With MS-B86bl, we obtain for ordered Zr<sub>0.25</sub>Ti<sub>0.75</sub>PtPd<sub>2</sub> (I4/mmm, No. 139) (remark: doubtful: it includes the strain energy of another functional's geometry) a mixing energy relative to ZrPtPd<sub>2</sub> and TiPtPd<sub>2</sub> in the P4/mmm structure of 4.873 meV/atom.